formula  system  method  remark  result
Ru(0001) surface with a 1/4 ML p(2×2) oxygen adlayer in hcp hollow sites  C atom (bonded to 3 H and C; C-C 1.52 Å) of intact adsorbed SiMe3(NEt2), at a coverage of 0.99/nm²  RPBE ΔSCF on r²SCAN+rVV10 geometries  its lab check passed, but had no case like this; the hole is probably overscreened in this small cell  EB(C 1s) (EF = 0, calibrated to one experimental line) 285.09 eV
bare, unpassivated (0001) surface of the α polymorph of Al2O3  C atom (bonded to 3 H and Si; one of 3 alike) of intact adsorbed SiMe3Cl, at a coverage of 0.73/nm²  PBEsol ΔSCF on r²SCAN+rVV10 geometries  its lab check passed, but had no case like this; at best metastable, as a reacted form is lower  BE(C 1s) relative to E_vac of the surface prior to adsorption (single-line experimental calibration) 289.77 eV
hydroxylated monoclinic ZrO2(-111), with 4.5 bridging OH per nm²  C atom (in C7H12HfNO; bonded to H, 2 C and Hf; one of 5 alike) of the adsorbed product of the step O-Hf(C5H5)(NMe2)2* + H2O → O-Hf(C5H5)(NMe2)(OH)* + HNMe2 (earlier: HfCp(NMe2)3 binds at O-H and loses NMe2 as HNMe2), coverage 0.75 per nm²  HSE06 ΔSCF on r²SCAN+rVV10 geometries  its lab check passed, but had no case like this; the product may have lower forms  BE(C 1s) relative to E_vac of the surface prior to adsorption (single-line experimental calibration) 289.63 eV
Si0.5Ge0.5(100)-2×1 with 1 ML of H (one on every dimer atom)  C atom (in CO; bonded to O, and to Si and Ge of the surface) of reacted CO (inserted into a surface Ge-Si bond), at a coverage of 0.82/nm²  HSE06 ΔSCF on r²SCAN+rVV10 geometries  one random arrangement of the alloy; other products may be lower; less sure, as electrons probably drifted into a level that the hole pulls down  BE(C 1s) relative to E_vac of the surface prior to adsorption (single-line experimental calibration) 290.42 eV
Mo(110), with half a layer of O in threefold hollows (2×1)  C atom (in CH3; bonded to 3 H, and to 3 Mo of the surface) of reacted AlMe3 (split into C2H6Al (on O) and CH3 (on Mo)), coverage 0.89 per nm²  PBEsol ΔSCF on r²SCAN+rVV10 geometries  its lab check passed, but had no case like this; other products may be lower  EB(C 1s) (EF = 0, calibrated to one experimental line) 283.86 eV
(2×1)-reconstructed Si(100) surface with each dimer atom capped by one Cl  C atom (bonded to H and 2 N) of intact adsorbed imidazole, at a coverage of 0.85/nm²  HSE06 ΔSCF on r²SCAN+rVV10 geometries  a bond of the surface opens; less sure, as electrons probably drifted into a level that the hole pulls down  BE(C 1s) relative to E_vac of the surface prior to adsorption (single-line experimental calibration) 292.91 eV
clean W(110) surface  C atom (in C6H5S; bonded to H and 2 C, and to W of the surface; C-C 1.44 to 1.47 Å, C-surface W 2.20 Å; one of 2 alike) of reacted PhSH (split into C6H5S (on W) and H (on W)), at a coverage of 0.88/nm²  PBEsol ΔSCF on r²SCAN+rVV10 geometries  its lab check passed, but had no case like this; other products may be lower  EB(C 1s) (EF = 0, calibrated to one experimental line) 284.07 eV
α-cristobalite SiO2(101) with 4.9 Si-CH3 per nm²  surface C atom (bonded to 3 H, and to N of the adsorbate; 1.1 Å above the adsorbate-free surface's top heavy atom) beside reacted NF3 (split into CH3F2N (with CH3 from the slab, with no bond to the surface) and F (on Si)), coverage 0.61 per nm²  r²SCAN ΔSCF on r²SCAN+rVV10 geometries  its lab check passed, but had no case like this; other products may be lower  BE(C 1s) relative to E_vac of the surface prior to adsorption (single-line experimental calibration) 291.28 eV
(111)-oriented CoSi2 with a bare surface ending in the atomic planes Si, Co, Si  C atom (bonded to 3 H and N; one of 3 alike) of intact adsorbed NMe3, at a coverage of 0.91/nm²  RPBE ΔSCF on r²SCAN+rVV10 geometries  its lab check passed, but had no case like this  EB(C 1s) (EF = 0, calibrated to one experimental line) 285.82 eV
bare InP(110)  C atom (bonded to 3 H and C) of intact adsorbed EtSH, coverage 0.68 per nm²  r²SCAN ΔSCF on r²SCAN+rVV10 geometries  its lab check passed, but had no case like this  BE(C 1s) relative to E_vac of the surface prior to adsorption (single-line experimental calibration) 290.28 eV
bare TiSi2 (001) substrate (C54 phase)  C atom (in C3H9Pt; bonded to 3 H and Pt) of reacted Pt(MeCp)Me3 (split into C3H9Pt (on Si and Ti) and C6H7 (on Ti)), at a coverage of 0.64/nm²  r²SCAN ΔSCF on r²SCAN+rVV10 geometries  its lab check passed, but had no case like this; the thin slab distorts; the surface is metastable, as it has a lower form; other products may be lower  EB(C 1s) (EF = 0, calibrated to one experimental line) 283.73 eV
gaseous triisopropoxooxovanadium (VO(OiPr)3)  C atom (bonded to 3 H and C; one of 6 alike), isolated molecule  RPBE ΔSCF on r²SCAN+rVV10 geometries  its lab check passed, but lacked some of these elements  binding energy Eb of the carbon 1s level with respect to the vacuum level on a scale anchored to one measured peak 290.25 eV; C 1s core-level shift with respect to C bound to 4 H atoms in gaseous CH4 -0.59 eV
hydroxylated monoclinic HfO2(-111), with 2.3 terminal OH and 2.3 bridging OH per nm²  C atom (in C8H13HfO; bonded to H, 2 C and Hf; one of 4 alike) of the adsorbed product of the step O-H* + Hf(MeCp)2Me(OMe) → O-Hf(MeCp)Me(OMe)* + MeCpH, coverage 0.76 per nm²  HSE06 ΔSCF on r²SCAN+rVV10 geometries  its lab check passed, but had no case like this; the product may have lower forms  BE(C 1s) relative to E_vac of the surface prior to adsorption (single-line experimental calibration) 289.66 eV
bare NiAl(110)  C atom (in C3NiO3; bonded to O and Ni, and to Ni of the surface; one of 2 alike) of reacted Ni(CO)4 (split into C3NiO3 (on Al and Ni) and CO (on Ni)), coverage 1.08 per nm²  PBEsol ΔSCF on r²SCAN+rVV10 geometries  its lab check passed, but had no case like this; other products may be lower  EB(C 1s) (EF = 0, calibrated to one experimental line) 285.94 eV
β-Si3N4(0001) with 6.0 NH2 and 6.0 NH per nm²  C atom (bonded to 3 F and C; C-F 1.32 to 1.36 Å, C-C 1.55 Å) of intact adsorbed hexafluoroacetylacetone (enol), coverage 0.67 per nm²  r²SCAN ΔSCF on r²SCAN+rVV10 geometries  its lab check passed, but had no case like this; at best metastable, as a reacted form is lower; less sure, as electrons probably drifted into a level that the hole pulls down  BE(C 1s) relative to E_vac of the surface prior to adsorption (single-line experimental calibration) 295.89 eV
gaseous 2,2,6,6-tetramethyl-3,5-heptanedione (enol) (Hthd)  C atom (bonded to 3 H and C; C-C 1.54 Å; the higher in binding energy of 2 such; one of 2 alike), isolated molecule  PBEsol ΔSCF on r²SCAN+rVV10 geometries  -  binding energy Eb of the carbon 1s level with respect to the vacuum level on a scale anchored to one measured peak 290.45 eV; C 1s core-level shift with respect to C bound to 4 H atoms in gaseous CH4 -0.39 eV